Computed values

Task: estimate the revTPSS result for a sheet of SnGeSe2.
Answer: electron effective mass m* 0.18 mₑ

Q: What does DFT-PBE give for LiGaAsCl in I212121 (+2% biaxial strain in the (010) plane)?
A: The calculated E_gap is 1.23 eV.